{"compound": "low quartz (silica)", "system": "Ge-on-Si substitution adjacent to H at an interstitial site (Ge(Si)–H(i)), charge -1, atom: O with 1 H at 0.98 Å and 1 Si at 1.59 Å, 1.0 Å from the defect", "method": "PBEsol ΔSCF on r²SCAN geometries", "remark": "such values missed their lab check", "O 1s core-level shift relative to the perfect crystal [eV]": -1.71}
{"compound": "amorphous InGaZnO4 cooled from the melt at 3 K/ps", "system": "O atom (of those within 4 Å) whose 1s level changes most at an O vacancy (charge +2)", "method": "LAK ΔSCF on r²SCAN geometries", "remark": "not checked against measurements; a learned potential made the glass; without the cell's charged background, about 0.2 eV higher per unit of positive charge; some sites aren't minima in HSE06; some sites include a lasting rearrangement of the glass", "avg. ΔBE(O 1s) (3 sites bonded to 1 In + 1 Ga + 1 Zn, vs. mean O BE of the defect-free film) [eV]": -0.06, "avg. ΔBE(O 1s) (3 sites bonded to 1 In + 1 Ga + 2 Zn, vs. mean O BE of the defect-free film) [eV]": 0.43}
{"compound": "amorphous In-Ga-Zn oxide (In:Ga:Zn = 3:1:2)", "system": "O atom (of a hydroxyl; neighbours Zn at 2.02 Å (which has 4 O), In at 2.24 Å (5 O); H at 0.985 Å; 0.98 Å from the defect) at interstitial H (charge -1; as a hydroxyl; nearest metals Zn at 2.4 Å, Zn at 2.4 Å, Zn at 2.6 Å, In at 2.6 Å and In at 2.7 Å)", "method": "r²SCAN ΔSCF", "remark": "a learned potential made the glass; it may ionize in a larger cell; metals trap two of the electrons, and in HSE06 such forms are almost never as stable as charge +1; without the cell's charged background, about 0.2 eV higher per unit of positive charge", "O 1s core-level binding energy shift relative to the O average in the defect-free film [eV]": 0.88}
{"compound": "TiN(001)/monoclinic ZrO2(010)/TiN(001) capacitor with excess oxygen (5.5 atoms/nm²)", "system": "O atom (bonded to 4 Zr at 2.16 to 2.46 Å; 2.8 Å from the defect's centre; 4.4 Å into the monoclinic ZrO2(010) from the electrode's outer plane) at Cl on O's site (2.1 Å into the monoclinic ZrO2(010) from the electrode's outer plane) in a stack", "method": "PBEsol ΔSCF on r²SCAN geometries", "remark": "atoms' shifts narrowly missed their lab check; one small model of the interface", "EB(O 1s, with defect) − EB(O 1s, same atom without defect) [eV]": -0.28, "initial-state O 1s binding energy shift relative to the same atom in the defect-free structure [eV]": -0.20, "final-state relaxation contribution to the O 1s BE shift vs. the same atom with no defect [eV]": -0.08}
{"compound": "hafnon (hafnium silicate)", "system": "H at an interstitial site adjacent to H at an interstitial site (H(i)–H(i)), charge 0, atom: O with 1 Si at 1.63 Å and 2 Hf at 2.14 to 2.24 Å, 2.2 Å from the defect", "method": "PBEsol ΔSCF on r²SCAN geometries", "remark": "such values missed their lab check", "O 1s core-level shift relative to the perfect crystal [eV]": 0.13}
{"compound": "amorphous 4:2:3 indium-gallium-zinc oxide", "system": "O atom (of a hydroxyl; neighbours In at 2.26 Å (which has 5 O), In at 2.27 Å (6 O), In at 2.31 Å (4 O); H at 0.997 Å; 1.0 Å from the defect) at an O vacancy holding two H (charge +2; as one H on metal and a hydroxyl; the missing O was bonded to 3 In; nearest metals In at 2.0 Å, In at 2.2 Å, In at 2.2 Å, Ga at 3.0 Å and Zn at 3.1 Å)", "method": "HSE06 ΔSCF on r²SCAN geometries", "remark": "a learned potential made the glass; without the cell's charged background, about 0.2 eV higher per unit of positive charge", "O 1s core-level binding energy shift relative to the O average in the defect-free film [eV]": 1.42}
{"compound": "amorphous 2:2:1 indium-gallium-zinc oxide", "system": "O atom (neighbours Ga at 1.84 Å (which has 4 O), Zn at 1.88 Å (4 O), In at 2.13 Å (5 O); 3.94 Å from the defect) at interstitial H (charge -1; as H on metal; nearest metals Zn at 1.7 Å, Ga at 1.7 Å, Ga at 3.1 Å, Ga at 3.4 Å and Zn at 3.5 Å)", "method": "HSE06 ΔSCF on r²SCAN geometries", "remark": "not checked against measurements; a learned potential made the glass; usually not the lowest form at this charge; without the cell's charged background, about 0.2 eV higher per unit of positive charge", "O 1s core-level binding energy shift relative to the O average in the defect-free film [eV]": -0.18}
{"compound": "amorphous In-Ga-Zn oxide (In:Ga:Zn = 3:2:1)", "system": "O atom (of a hydroxyl; neighbours Ga at 1.87 Å (which has 4 O), In at 2.07 Å (6 O); H at 1.019 Å; 1.02 Å from the defect) at interstitial H (charge +1; as a hydroxyl; nearest metals Ga at 2.4 Å, In at 2.6 Å, In at 2.9 Å, In at 2.9 Å and In at 3.1 Å)", "method": "LAK ΔSCF on r²SCAN geometries", "remark": "a learned potential made the glass; includes a lasting rearrangement of the glass; without the cell's charged background, about 0.2 eV higher per unit of positive charge", "O 1s core-level binding energy shift relative to the O average in the defect-free film [eV]": 1.61}
{"compound": "bare Cu(111)", "system": "O atom (in CO; bonded to C) of the adsorbed product of the step Mo(CO)6 → Mo(CO)5* + CO*, coverage 1.14 per nm²", "method": "RPBE ΔSCF on r²SCAN+rVV10 geometries", "remark": "not checked against measurements; the product may have lower forms", "shift in oxygen 1s binding energy, referred to the vacuum level by adding the adsorbate-free surface's work function, from that of oxygen bonded to carbon in molybdenum hexacarbonyl vapor [eV]": -3.64}
{"compound": "monoclinic HfO2", "space_group": "P21/c", "system": "interstitial Ni, charge +2, atom: O with 1 Ni at 1.85 Å and 3 Hf at 2.14 to 2.20 Å, 1.9 Å from the defect", "method": "r²SCAN ΔSCF", "remark": "such values missed their lab check", "O 1s core-level shift relative to the same site in the perfect crystal [eV]": 1.19, "O 1s core-level binding energy shift relative to the average over O sites in the perfect crystal [eV]": 0.95, "initial-state component of the oxygen 1s XPS chemical shift, referenced to the same crystallographic site in the defect-free host [eV]": 1.35, "ΔEB(O 1s) due to final-state effects (vs. the same site in the pristine host) [eV]": -0.16}
{"compound": "amorphous In-Ga-Zn oxide (In:Ga:Zn = 10:1:1)", "system": "O atom (of a hydroxyl; neighbours In at 2.24 Å (which has 6 O), In at 2.40 Å (6 O), In at 2.44 Å (6 O); H at 0.967 Å; 0.97 Å from the defect) at an O vacancy holding two H (charge +2; as one H on metal and a hydroxyl; the missing O was bonded to 4 In; nearest metals In at 2.1 Å, In at 2.2 Å, In at 2.3 Å, In at 2.3 Å and In at 3.4 Å)", "method": "r²SCAN ΔSCF", "remark": "a learned potential made the glass; without the cell's charged background, about 0.2 eV higher per unit of positive charge", "O 1s core-level binding energy shift relative to the O average in the defect-free film [eV]": 1.66}
{"compound": "Al2O3/Al0.25Ga0.75N(0001) interface", "system": "O atom (bonded to 3 Al at 1.76 to 1.86 Å; 2.5 Å from the defect's centre; 2.9 Å into the amorphous Al2O3 from the interface at the N face (000-1) of Al0.25Ga0.75N) at an O vacancy (charge +2; 1.1 Å into the amorphous Al2O3 from the interface at the N face (000-1) of Al0.25Ga0.75N) in a stack", "method": "PBEsol ΔSCF on HSE06 geometries", "remark": "atoms' shifts narrowly missed their lab check; one small model of the interface; the glass has partly ordered; includes a wider rearrangement of the stack", "oxygen 1s binding energy minus its average over the interior of the amorphous Al2O3 lacking the defect [eV]": 1.08, "initial-state component of the O 1s binding-energy shift, referenced to the average peak position inside the pristine a-Al2O3 [eV]": 0.98, "final-state shift ΔEFS(O 1s) vs. the mean line inside a-Al2O3 without the defect [eV]": 0.10}